Simulation summary

Compound; System; Functional; Remark; Areal density of contacts from the film's Zr to the electrode's N [per nm²]; Shortest length of contacts from the film's Zr to the electrode's N [Å]; Mean length of contacts from the film's Zr to the electrode's N [Å]; Areal density of contacts from the film's Zr to the electrode's Nb [per nm²]; Shortest length of contacts from the film's Zr to the electrode's Nb [Å]; Mean length of contacts from the film's Zr to the electrode's Nb [Å]
short-circuited NbN(111)/Hf0.5Zr0.5O2(001)/NbN(111) capacitor with a polar Pca2_1 film and N-terminated electrodes; 8 cation planes thick, ordered alloy, rock-salt NbN strained to fit the film, abrupt single-domain model, polarization counted from cubic fluorite, at the interface that the polarization points toward; r²SCAN+rVV10; "not checked against measurements; an electrode reconstructed; the film reconstructed here"; 7.6; 2.22; 2.50; 11.4; 3.07; 3.57